Calculated properties

## hydroxylated α-cristobalite SiO$_{2}$(101) (single silanols, 4.9 OH/nm²), band of the rock of CH2 bonded to two C (the higher in wavenumber of 2 such; one mode per cell) at the reacting site after the step Ru(chd)(CO)3 → Ru(chd)(CO)2* + CO (chd = 1,3-cyclohexadiene), computational cell 1.6 nm² in area
DFT-PBEsol results
remark: such values missed their lab check in r2SCAN+rVV10; the product may have lower forms
vibrational frequency in the harmonic approximation: 997 cm⁻¹